Calculated properties

Formula & Symmetry & System & Theory & Remark & Result \\
\hline
MgSn2CdO4 & Pm & - & revTPSS & - & calculated smallest direct gap 1.215 eV \\
ordered Si$_{0.5}$Ge$_{0.5}$ & I2$_{1}$2$_{1}$2$_{1}$ & - & DFT (PBEsol) & - & shear modulus (Hill average) 56.42 GPa; Young's modulus (Hill average) 137.4 GPa; Poisson's ratio (Hill average) 0.218; Vickers hardness (empirical estimate) 8.519 GPa; longitudinal speed of sound in a polycrystal 6.313 km/s \\
ordered HgS$_{0.5}$Se$_{0.5}$ & P-4m2 & - & DFT (PBEsol) & - & bulk modulus 55 GPa \\
lanthanum titanium iron oxide La$_{2}$TiFeO$_{6}$ & R-3 & (0001)-plane biaxial strain: +2%, cell clamped out of plane & MS2 & - & largest spin moment on one atom 0.023 μB \\
Mg2ZnS2Se & Cm & - & DFT-LDA & - & calculated band gap 2.4 eV \\
kagome iron monogermanide & - & ferromagnetically ordered & TPSS & - & energy of formation -0.1 eV/atom \\
ordered Al$_{0.5}$Ga$_{0.5}$N & Amm2 & - & PBE+D3(BJ) & - & volume 12 Å³/atom \\
aluminum tantalum telluride AlTaTe$_{4}$ & P-6m2 & - & MACE-MPA-0 (machine-learned potential) & doubtful: it includes the strain energy of another functional's geometry & energy of formation -0.2 eV/atom \\
Mn$_{3}$Co$_{6}$Ga$_{2}$Sn intermetallic & P-3m1 & - & MACE-MPA-0 (machine-learned potential) & - & energy of formation -0.2 eV/atom \\
gold indium iodide AuInI$_{4}$ & C2/m & - & MACE-MPA-0+D3(BJ) (machine-learned potential) & - & energy of formation -0.6 eV/atom \\
magnesium aluminum nitride Mg$_{3}$Al$_{2}$N$_{4}$ & C2/c & +3% (100) biaxial strain & GLLB-SC & - & calculated smallest direct gap 4.396 eV \\
ordered Mg$_{0.5}$Zn$_{0.5}$O & P3m1 & +3.6% (0001) biaxial strain & PET-OMAD-S (machine-learned potential) & - & energy relative to the unstrained cell 15.55 meV/atom; mean in-plane stress, positive in tension 4.696 GPa \\